DFT results

According to HISS, a Ge vacancy near the interface of HfO2 on Ge(001) (4.7 Å into the Ge from interface 1, the upper (001) face of Ge against HfO2, at a site bonded to 4 Ge) (remark: one site in one model; the same calculation in HSE06 missed its lab check) has a transition level above valence band of Ge (+1/0) of 0.02 eV. According to HISS, vacant O site near the junction of Al2O3 with the (001) surface of Ge (depth 0.6 Å in the amorphous Al2O3 from interface 2, the bottom (001) face of Ge against Al2O3, site with 1 Al + 2 Ge neighbours) (remark: one site in one model; one charge is only metastable; the same calculation in HSE06 missed its lab check) has a transition level above valence band of Ge (0/-1) of 1.84 eV. At the HISS level, a Ge dangling bond (backed by two O and one Ge) with P in place of the Ge near the interface of GeO2 on Ge(001) (model 2) (a-GeO2 side of interface 1, d = 1.2 Å) (remark: one site in one model; the defect moves or rebonds away from this site; its depth differs with its charge; the same calculation in HSE06 missed its lab check) shows a transition level above valence band of Ge (+2/0) of 0.24 eV. According to HISS, interstitial H near the interface of pseudomorphic Ge on Si(001) (interface 1, 6.8 Å deep in Si, 2 bonded Si neighbours when charged +1, 1 when charged -1) (remark: one site in one model; one charge is only metastable; the same calculation in HSE06 missed its lab check) has a transition level above valence band of Ge (0/-1) of -0.11 eV.